Al3Pt2 in P-3m1, free-standing (10-10) nanofilm (thickness 0.8 nm), 7 atomic planes, both outermost planes Al, [1-210] transport at 300 K by PBEsol on rescaled r²SCAN geometries (remark: not checked against measurements) => G_ball/W 2.69 G₀/nm, ballistic conductance per unit cross-sectional area 0.261 ×10¹⁵ S/m², ballistic conductance per unit area normalised by its bulk value 0.537, fraction of bulk conductivity at the same constant scattering time 0.432
hydrogen-passivated silicon (001) 2×1 surface at +1.5% strain parallel to the surface, neutral Te atom on Si's site, cell cross-section 2.44 nm² parallel to the surface by r²SCAN+rVV10 (remark: includes a rearrangement of the surface) => mean Te–host bond length in the third atomic layer (under a dimer row) 2.58 angstrom
heavily doped InGaZnO4 (R3m) in which 1.4×10²¹ manganese atoms per cm³ replace 11.1% of the zinc atoms, layered Ga/Zn ordering, periodically repeated neutral impurities, r2SCAN lattice of the pure host crystal, spin-orbit coupling not included by TASK on r²SCAN geometries (remark: not checked against measurements; one dopant per cell can't show mixed charge states) => ratio of free-carrier concentration in the host bands to dopant concentration 0.00
gaseous MoCl3(OtBu), name: (tert-butoxo)trichloromolybdenum by G0W0@ωB97X-D3(BJ)//ωB97X-D3(BJ) (remark: not checked against measurements) => vertical ionization energy from occupied level 25 (counted from the HOMO, degenerate levels as one) 31.0 eV